Simulation summary

When a sheet of SnZrS2Se2 (on the lattice of SnGeS2Se2) is calculated with GGA-PBEsol, the density of states within about 0.2 eV of the Fermi level is 0.151 states/eV per atom.
When GeSnC [Ima2] is calculated with GGA-PBEsol, the density of states within about 0.2 eV of the Fermi level is 0.371 states/eV per atom.
We ran LDA+U on CuAg2N [No. 12] and found that its density of states within about 0.2 eV of the Fermi level is 0.426 states/eV per atom.
We ran GGA-PBEsol on UWN4 [No. 123] (+1% biaxial strain in the (001) plane) and found that its density of states within about 0.2 eV of the Fermi level is 0.428 states/eV per atom, its energy relative to the unstrained cell is 4.397 meV/atom and its mean in-plane stress, positive in tension is 6.306 GPa.